[MS2] Ba4ZrTiSn2O12 in I4/mmm (remark: doubtful: it includes the strain energy of another functional's geometry): formation energy per atom = -2.92 eV atom⁻¹
[GFN1-xTB (tight binding)] Ga4AlAs3PSb in Cm: excess enthalpy over a mechanical mixture of Cm Ga4AlAs4Sb and Cm Ga4AlP4Sb = -11.54 meV/atom